VRh4Pt3 (I4/mmm); DFT (r2SCAN); imaginary part of the dielectric constant due to interband transitions at 3 eV 18; imaginary part of the dielectric constant due to interband transitions at 5 eV 4.6